First-principles data

Formula; Space group; Case; Functional; Remark; Result
YSeO3F; P21/c; gallium incorporated on the selenium sublattice, 1 in every 4 substituted; optB86b-vdW; -; "net spin moment of the cell 0.999 μB; largest spin moment on one atom 0.211 μB"
scandium rhodium telluride (ScRhTe); F-43m; cobalt incorporated on the rhodium sublattice, 1 in every 8 substituted; r²SCAN; -; "lattice constant a 6.247 Å; mean distance from the doped site to its 8 nearest neighbours 2.650 Å; change in volume per atom -1.375 %"
SnGe4S2Se3; R3m; -; MACE-MPA-0 (machine-learned potential); -; lowest optical phonon at the zone centre (negative if imaginary) 37.50 cm⁻¹
zirconium molybdenum silicide (ZrMoSi); Pnma; -; r²SCAN; -; "lattice constant a 6.989 Å; lattice constant b 3.525 Å; lattice constant c 8.219 Å"
Ba-Au-In compound BaAuIn3; I4mm; neutral indium vacancy defect (5-fold site), vs. pure elements, 25 atoms/cell; HSE06; doubtful: it includes the strain energy of another functional's geometry; formation energy 1.33 eV
magnesium zinc selenide (MgZnSe2); Pmc21; -; HSE06; -; "computed widest gap near the Fermi level 2.957 eV; computed gap between filled and empty levels 2.957 eV"
FeKFCl2; P4/mmm; bromine incorporated on the fluorine sublattice, 1 in every 6 substituted; HSE06; doubtful; computed widest gap near the Fermi level 3.744 eV
Cs2GeF2Cl4; I4/mmm; -; HSE06; -; volume 29.8 Å³/atom
Mg5SSe4; Immm; (010) slab, 10.8 Å thick film; r²SCAN; -; ionization potential 5.47 eV
Mg-La-Pd compound Mg2LaPd; Cmcm; cadmium incorporated on the magnesium sublattice, 1 in every 12 substituted; r2SCAN+rVV10; -; substitution energy -0.27 eV
Ca-Zn-Al compound Ca4Zn2Al; R-3m; germanium incorporated on the aluminum sublattice, 1 in every 4 substituted; r²SCAN; -; "lattice constant a 5.157 Å; lattice constant c 25.48 Å; mean distance from the doped site to its 14 nearest neighbours 3.364 Å; change in volume per atom -0.333 %"
magnesium boride (MgB4); Pnma; oxygen incorporated on the boron sublattice (5-fold site), 1 in every 32 substituted; PBEsol; -; "computed widest gap near the Fermi level 0.519 eV; computed gap between filled and empty levels 0.000 eV"
Nb14WZn; P4/mmm; neutral W-on-Nb antisite (site 2 of 5), 32-atom cell, from the pure elements; PBEsol; -; formation energy 0.05 eV
Sn3O4; P21/c; Ta substituting for Sn (3-fold site), 1 in 12; optB86b-vdW; -; net spin moment of the cell 0.999 μB
h-Al2Ti; -; silicon incorporated on the aluminum sublattice (site 1 of 3), 1 in every 24 substituted; PBEsol; -; substitution energy -0.24 eV
zirconium silicide (Zr2Si); I4/mcm; -; HSE06; -; density of states within about 0.4 eV of the Fermi level 0.387 states/eV per atom
cadmium zinc selenide (Cd2ZnSe3); P31m; (10-10) slab, 12.6 Å thick film; r²SCAN; -; ionization potential 6.05 eV
sodium calcium indium phosphide (Na3Ca3InP4); P63mc; lithium incorporated on the sodium sublattice, 1 in every 12 substituted; r²SCAN; -; substitution energy -0.13 eV
cobalt ruthenium phosphide (CoRuP2); P21/m; -; optPBE-vdW; -; density of states within about 0.2 eV of the Fermi level 0.371 states/eV per atom
MoWGe2Si2; P4/mmm; (110) slab, 9.2 Å thick film; HSE06; doubtful: it includes the strain energy of another functional's geometry; surface energy 2.31 J/m2
wolframite-type MgMoO4; P2/c; Fe substituting for Mo, 1 in 4; r²SCAN; doubtful; substitution energy 6.43 eV
scandium zirconium iron silicide (ScZrFeSi2); C2/m; -; r²SCAN; -; volume 15.9 Å³/atom
V-Pd compound V2Pd5; C2/c; -; TASK; -; magnetic moment 0.65 μB/atom
Pt3Ag7; Pmm2; -; vdW-DF-cx; doubtful: it includes the strain energy of another functional's geometry; formation energy 0.02 eV/atom